Computed values

monoclinic zirconium triselenide (ZrSe3) (P2_1/m), chlorine-on-selenium substitution, crystallographic site 2e, x/a = 0.74, y/b = 0.25, z/c = 0.45 | HSE06 (remark: further charges may be stable) | transition level above valence band (+1/0): 1.00 eV | transition level below conduction band (+1/0): 0.04 eV
monoclinic silver bismuth oxide (AgBi3O6) (P2/m), (100) slab, outermost layer a half layer of O, subsurface Bi, from the bulk band edges | r²SCAN | ionization potential: 5.62 eV
orthorhombic CdSbS2Cl (Pnma), antimony-on-cadmium antisite | r²SCAN with HSE06 band edges (remark: further charges may be stable) | emission width at 300 K (electron capture at charge +3): 0.40 eV
cubic gold indium chromium sulfide (AuInCr4S8) (F-43m), (311) slab, outermost layer a half layer of S, subsurface Cr, 2 S, S, S and Au | r²SCAN | work function: 5.68 eV